Calculated properties

DFT (PBEsol) gives the (001) surface of monoclinic calcium diselenite (CaSe2O5) (space group No. 15) (slab thickness = 10.7 Å) a surface energy per unit area of 0.22 J m⁻².

PET-OMat-S (machine-learned potential) gives the (010) surface of monoclinic TiAlNb2C4 (space group No. 12) (slab thickness = 6.2 Å) a surface energy per unit area of 2.72 J m⁻².

PET-OMat-S (machine-learned potential) gives the (100) surface of MgCu2Zn4 (space group I4/mmm) (9.5 Å film) a surface energy per unit area of 1.09 J m⁻².

DFT (PBEsol) predicts that the (110) surface of Sc2RhZn (space group P4/mmm) (9.1 Å film) has a surface energy per unit area of 1.46 J m⁻².

vdW-DF2 gives the (110) surface of tetragonal CaIrP (space group No. 109) (slab thickness = 11.7 Å) (remark: doubtful: it includes the strain energy of another functional's geometry) a surface energy per unit area of 0.89 J m⁻².

MACE-MPA-0 (machine-learned potential) predicts that the (110) surface of tetragonal Ti5WMn4 (space group No. 123) (slab thickness = 6.3 Å) has a surface energy per unit area of 2.27 J m⁻².

r2SCAN meta-GGA gives the (11-20) surface of rhombohedral RhCoPt2 (space group No. 166) (slab thickness = 8.1 Å) (remark: doubtful) a surface energy per unit area of 2.18 J m⁻².

r²SCAN+D3(BJ) gives the (110) surface of cubic potassium hexafluorogermanate (slab thickness = 11.6 Å) a surface energy per unit area of 0.29 J m⁻².

r2SCAN meta-GGA gives the (100) surface of BaAuIn3 (space group I4mm) (9.5 Å film) a surface energy per unit area of 0.69 J m⁻².

rev-vdW-DF2+U+SOC gives the (101) surface of tetragonal GdFe2B2 (space group No. 139) (slab thickness = 6.7 Å) (remark: doubtful: it includes the strain energy of another functional's geometry) a surface energy per unit area of 2.52 J m⁻².

HSE06 hybrid DFT gives the (001) surface of MgTl2Cl4 (space group C2/m) (15.1 Å film) a surface energy per unit area of 0.07 J m⁻².

PET-MAD-S 1.6 (machine-learned potential) predicts that the (010) surface of monoclinic zirconium ditelluride (ZrTe2) (space group No. 12) (slab thickness = 11.6 Å) has a surface energy per unit area of 0.89 J m⁻².

r2SCAN meta-GGA predicts that the (100) surface of tetragonal Nb2RuSi2 (space group No. 127) (slab thickness = 6.1 Å) has a surface energy per unit area of 2.62 J m⁻².

r2SCAN meta-GGA predicts that the (111) surface of L12-ordered CoPt3 (slab thickness = 6.6 Å) (remark: doubtful) has a surface energy per unit area of 1.79 J m⁻².

HSE06 hybrid DFT predicts that the (010) surface of Fe2Hf3Si4 (space group C2/m) (7.8 Å film) (remark: doubtful: it includes the strain energy of another functional's geometry) has a surface energy per unit area of 1.43 J m⁻².

SevenNet-l3i5 (machine-learned potential) predicts that the (11-20) surface of SrPdF6 (space group R-3m) (14.5 Å film) has a surface energy per unit area of 0.14 J m⁻².

r2SCAN meta-GGA predicts that the (010) surface of MnP-type nickel germanide (slab thickness = 5.1 Å) has a surface energy per unit area of 1.55 J m⁻².

r2SCAN meta-GGA gives the (110) surface of tetragonal Nb8In (space group No. 139) (slab thickness = 6.9 Å) a surface energy per unit area of 2.61 J m⁻².

r2SCAN meta-GGA gives the (100) surface of tetragonal Ba2IrO4 (space group No. 139) (slab thickness = 6.0 Å) a surface energy per unit area of 1.06 J m⁻².

DFT (PBEsol) predicts that the (110) surface of tetragonal SrRh2SiGe (space group No. 129) (slab thickness = 6.3 Å) has a surface energy per unit area of 1.25 J m⁻².

DFT (PBEsol) gives the (10-10) surface of hexagonal Mn3Ga (space group No. 194) (slab thickness = 13.2 Å) (remark: not the ground state; doubtful) a surface energy per unit area of 1.69 J m⁻².

r2SCAN meta-GGA predicts that the (11-20) surface of rhombohedral FeCo2Ni2 (space group No. 160) (slab thickness = 7.4 Å) has a surface energy per unit area of 2.40 J m⁻².

r²SCAN+SOC predicts that the (001) surface of tetragonal Nb2VAu2 (space group No. 139) (slab thickness = 7.6 Å) has a surface energy per unit area of 1.65 J m⁻².

vdW-DF-cx gives the (010) surface of Cd3Se2Te (space group Cc) (7.6 Å film) (remark: doubtful: it includes the strain energy of another functional's geometry) a surface energy per unit area of 0.35 J m⁻².